{"formula": "orthorhombic SrLa3Si8", "sg": "C222", "xc": "MACE-MPA-0 (machine-learned potential)", "mean atomic volume [Å3/atom]": 21.7}
{"formula": "orthorhombic PtCo2Si6", "sg": "Immm", "case": "(001) face, 5.8 Å slab", "xc": "DFT-PBE", "remark": "doubtful", "density of states within about 0.2 eV of the Fermi energy [states/eV per atom]": 0.427}
{"formula": "ruthenium metal", "case": "(001)-oriented film, thickness ≈ 9 Å, Ni substituted for the outermost Ru", "xc": "DFT-PBE", "WF [eV]": 4.71}
{"formula": "monoclinic GeSiN2O", "sg": "Cm", "case": "neutral interstitial O (O(i)), 30 atoms/cell", "xc": "DFT-PBEsol", "theoretical maximum gap around the Fermi energy [eV]": 3.581, "theoretical HOMO-LUMO gap [eV]": 3.581}
{"formula": "cubic strontium dichloride", "xc": "DFT-PBEsol", "a [Å]": 6.902, "D_calc [g cm⁻³]": 3.202, "mean distance to the closest neighbouring atom [Å]": 2.989, "minimum interatomic distance [Å]": 2.989, "experimental value": "a = 6.977 Å (fluorite type), density = 3.052 g/cm³ (fluorite, 300 K, X-ray)"}
{"formula": "trigonal ordered Cd0.5Zn0.5O", "sg": "P3m1", "case": "(11-20) face, 6.9 Å slab", "xc": "DFT-PBEsol", "remark": "doubtful: it includes the strain energy of another functional's geometry", "surface energy γ [J/m2]": 0.91}
{"formula": "tetragonal Hf5AlN8", "sg": "I-4m2", "case": "pair in the far arrangement", "xc": "DFT-PBEsol", "pair interaction energy E_int (negative values indicate attraction) [eV]": -0.029}
{"formula": "monoclinic Ag5CuSn2", "sg": "Pm", "case": "Au substitutional on Ag (AuAg) (site 3 of 5), 5% Au-doped", "xc": "DFT-PBEsol", "a [Å]": 5.037, "lattice parameter b [Å]": 4.684, "c [Å]": 5.935, "average distance from the dopant site to its 12 nearest neighbors [Å]": 2.927, "change in cell volume per atom [%]": 0.049}
{"formula": "monoclinic Pt2Ni3", "sg": "C2/m", "xc": "MEAM (force field)", "mean atomic volume [Å3/atom]": 12.6}
{"formula": "tetragonal Ga2AlSbAs2", "sg": "I-4m2", "xc": "HSE06@PBE", "theoretical energy gap [eV]": 0.96}
{"formula": "orthorhombic Zn2SeO", "sg": "Cmmm", "xc": "SevenNet-l3i5 (machine-learned potential)", "Hill shear modulus [GPa]": 21.76, "Hill-averaged Young's modulus [GPa]": 59.19, "highest Gamma-point phonon wavenumber of the calculated cell [cm-1]": 452.6, "enthalpy of mixing ΔH_mix from the P42/mnm end members ZnO and ZnSe [meV/atom]": 98.14, "ν_VRH": 0.360, "isotropic aggregate VP [km/s]": 4.396}
{"formula": "monoclinic TaSi3C2Ge2", "sg": "Pm", "xc": "DFT-PBE", "density of states within about 0.4 eV of the Fermi energy [states/eV per atom]": 0.216}
{"formula": "tetragonal CaMnCoP2", "sg": "I-4m2", "case": "neutral Mn vacancy (VMn), 25 atoms/cell", "xc": "DFT-PBEsol", "average outward displacement of the defect's nearest neighbors [Å]": -0.072, "maximum host-atom displacement [Å]": 0.099}
{"formula": "Si4Ge3C", "sg": "P-43m", "case": "neutral Ge-on-C antisite, 64-atom cell", "xc": "DFT-PBE", "density of states within about 0.4 eV of the Fermi energy [states/eV per atom]": 0.087}
{"formula": "copper(II) oxide", "case": "(101)-oriented film, approximately 8 Å thick", "xc": "PBE+U", "density of states within about 0.2 eV of the Fermi energy [states/eV per atom]": 0.659}
{"formula": "orthorhombic silicon dioxide", "sg": "Pna2_1", "case": "(010) face, 10.7 Å slab", "xc": "PW91", "theoretical energy gap [eV]": 3.72, "experimental value": "bulk SiO2 (phase not stated): band gap = 9.0 eV (300 K)"}
{"formula": "chalcopyrite BeSnAs2", "sg": "I-42d", "case": "(110) face, 11.9 Å slab", "xc": "r2SCAN+rVV10", "E_vac − E_VBM [eV]": 5.16}
{"formula": "zinc-blende GaP", "sg": "F-43m", "case": "(110) surface, 5.8 Å film", "xc": "LDA (VWN)", "remark": "doubtful: it includes the strain energy of another functional's geometry", "surface energy γ [J/m2]": 1.05, "experimental value": "surface energy = 1.9 J/m² (zinc-blende, (110) face)"}
{"formula": "tetragonal Fe2CoNi", "sg": "P4/mmm", "xc": "EAM (force field)", "remark": "without LO-TO splitting", "top zone-centre optical mode [cm-1]": 297}
{"formula": "orthorhombic HfPtGe2", "sg": "Pmn2_1", "case": "(100) face, 3.8 Å slab", "xc": "DFT-PBE", "remark": "doubtful: it includes the strain energy of another functional's geometry", "surface energy γ [J/m2]": 1.18}
{"formula": "monoclinic NiCu6", "sg": "C2/m", "case": "(100) face, 4.1 Å slab", "xc": "DFT-r2SCAN", "density of states within about 0.2 eV of the Fermi energy [states/eV per atom]": 0.440}
{"formula": "trigonal ordered HfS1.5Se0.5", "sg": "P3m1", "case": "Cl substitutional on S (ClS) (site 3 of 3), 1 out of 12", "xc": "PBE+D3(BJ)", "ΔE_sub [eV]": -0.02}
{"formula": "V2CO2", "case": "Sc substitutional on vanadium (Sc(V)) in a sheet, 1 out of 8", "xc": "DFT (LDA)", "WF [eV]": 5.73}
{"formula": "hexagonal Mn2IrCoGe2", "sg": "P-6m2", "xc": "DFT-r2SCAN", "density of states within about 0.4 eV of the Fermi energy [states/eV per atom]": 0.483, "spin polarization around the Fermi energy [%]": -15.50, "maximum atom-resolved spin moment [μB]": 3.516}
{"formula": "orthorhombic Ga2AlP2As", "sg": "Imm2", "case": "(010) face, 3.9 Å slab", "xc": "DFT-PBE", "remark": "doubtful: it includes the strain energy of another functional's geometry", "surface energy γ [J/m2]": 0.58}
{"formula": "tetragonal Zr4TaC5", "sg": "I4/mmm", "case": "(110) face, 4.6 Å slab", "xc": "DFT-PBEsol", "surface energy γ [J/m2]": 1.92}
{"formula": "ZrO2", "sg": "P42/nmc", "case": "Y substituting for Zr, 1 in 8", "xc": "PET-OMAD-S (machine-learned potential)", "ΔE_sub [eV]": 1.77}
{"formula": "monoclinic CdHg4ZnSe6", "sg": "Cm", "case": "(010) face, 12.8 Å slab", "xc": "MACE-MPA-0 (machine-learned potential)", "surface energy γ [J/m2]": 0.13}
{"formula": "Cd3S2Te", "sg": "P-3m1", "case": "(11-20) surface, 8.0 Å film", "xc": "rev-vdW-DF2", "CBM depth below vacuum [eV]": 4.87}
{"formula": "hexagonal ordered W0.5Mo0.5SeTe", "sg": "P-6m2", "xc": "DFT (LDA)", "theoretical maximum gap around the Fermi energy [eV]": 0.605, "theoretical HOMO-LUMO gap [eV]": 0.605}
{"formula": "orthorhombic FePtNi2", "sg": "Pmmm", "case": "(110) face, 4.1 Å slab", "xc": "DFT (LDA)", "mean distance to the closest neighbouring atom [Å]": 2.409, "film thickness measured between the outermost atomic centers [Å]": 2.183, "minimum interatomic distance [Å]": 2.371}
{"formula": "tetragonal ditantalum silicide", "sg": "I4/mcm", "case": "neutral Ta vacancy (VTa), Ta-rich limit, 24-atom supercell", "xc": "PET-MAD-S 1.6 (machine-learned potential)", "E_f [eV]": 3.04}